Computed values

r2SCAN run on NbAl3 (I4/mmm), interstitial Cl, most stable site, Cl next to 5 Al and 1 Nb finished: minimum Cl-Al distance = 2.17 Å, minimum Cl-Nb distance = 2.32 Å, distance from Cl to the nearest ideal Al lattice site = 1.62 Å